Calculated properties

formula  space group  system  functional  band strength A of the most intense infrared absorption within 770–1250 cm⁻¹ [km/mol per formula unit]  integrated infrared intensity per unit volume over the 770–1250 cm⁻¹ region [km/mol per Å³]  intensity of the strongest IR band in the 770–1250 cm⁻¹ region relative to the total IR intensity at all frequencies [%]  frequency of the highest optical mode at q = 0 neglecting LO–TO splitting [cm-1]
YSiB3O8  P2_12_12_1, #19  window: 770 1250  LDA  1169  80.52  9  1187
BiSiB3O8  P21/c  window: 770 1250  LDA  1249  82.92  9  1200